Compound  Space group  Case  measured  Theory  Remark  Result
tetragonal Ca₂FeO₃Cl  P4/nmm, #129  +1% biaxial strain in the (001) plane  unstrained Ca2FeO3Cl (P4/nmm): a = 3.839, c = 13.673 Å  DFT (r2SCAN)  -  a-axis lattice constant 3.874 Å; cell parameter along the c axis 13.55 Å; ρ 3.583 g/cm³; average nearest-neighbour interatomic distance 2.185 Å; distance from oxygen to the closest atom in its first coordination shell 1.877 Å; first-shell O bond distance (max.) 1.963 Å
MnCo2Ni9  P4/mmm  -  -  hybrid DFT (HSE06)  -  calculated band-gap energy 0.00 eV
trigonal ordered Mg₀.₅Zn₀.₅O  P3m1, #156  +3% uniaxial strain along [11-20]  -  DFT-PBEsol  -  cell volume per atom 11.9 Å^3/atom
cubic RhIn₂  Fm3̄m, #225  -  -  LDA+SOC  -  average DOS within approximately ±0.2 eV of the Fermi level 0.529 states/eV per atom
tetragonal W₂IrPtNi₂  P4mm, #99  -  -  WC  doubtful: it includes the strain energy of another functional's geometry  E_form -0.04 eV per atom
monoclinic MnFe₃PtNi₃  Cm, #8  -  -  DFT-PBEsol  not the ground state  average DOS within approximately ±0.2 eV of the Fermi level 1.266 states/eV per atom; spin polarization around the Fermi energy 0.77 %; largest local magnetic moment (spin contribution) 2.520 μB
rhombohedral Pt₃Te₂  R32, #155  -1.5% biaxial strain in the (11-20) plane  -  PET-OMat-S (machine-learned potential)  -  elastic strain energy 4.403 meV atom⁻¹; ⟨σ_∥⟩ (tension positive) -2.241 GPa
orthorhombic H₄Hg₂N₂BrCl  Pmm2, #25  -  -  hybrid DFT (HSE06)  -  m_e* 0.48 m₀